Computed values

Formula; Symmetry; System; Functional; Lowest static optical phonon frequency at Γ (SCPH, ML potential, 300 K) [1/cm]
Bi2 O7 Ti2; P21, monoclinic; temperature: 300; PET-MAD, anharmonic (SCPH), static frequency at 300 K, on a structure that the potential relaxed and DFT didn't; 32